Co1 Mg1 Zn1 [#74] / DFT-r2SCAN / principal component of the electric field gradient at the magnesium site 0.86 ×10²¹ V/m² / asymmetry parameter of the electric field gradient at Mg 0.74 / magnitude of e²qQ/h at the Mg site 4.14 MHz / highest ν_NQR(Mg) 1.14 MHz / principal component of the electric field gradient at the cobalt site 2.16 ×10²¹ V/m² / asymmetry parameter of the electric field gradient at Co 0.73
C3H9Cl3GaOP [#9] / r2SCAN+rVV10 / principal component of the electric field gradient at the oxygen site 12.1 ×10²¹ V/m² / asymmetry parameter of the electric field gradient at O 0.24 / magnitude of e²qQ/h at the O site 7.50 MHz / highest ν_NQR(O) 2.22 MHz
Fe1 O1 S1 Sr1 [#11] / DFT-r2SCAN / principal component of the electric field gradient at the strontium site 6.56 ×10²¹ V/m² / asymmetry parameter of the electric field gradient at Sr 0.58 / magnitude of e²qQ/h at the Sr site 48.4 MHz / highest ν_NQR(Sr) 7.85 MHz / principal component of the electric field gradient at the iron site 12.3 ×10²¹ V/m² / asymmetry parameter of the electric field gradient at Fe 0.02
Ag1 In3 Rh2 Y3 [#189] / DFT-r2SCAN / principal component of the electric field gradient at the yttrium site 4.71 ×10²¹ V/m² / asymmetry parameter of the electric field gradient at Y 0.73 / principal component of the electric field gradient at the rhodium site 13.0 ×10²¹ V/m² / asymmetry parameter of the electric field gradient at Rh 0.00 / principal component of the electric field gradient at the silver site 3.29 ×10²¹ V/m² / asymmetry parameter of the electric field gradient at Ag 0.00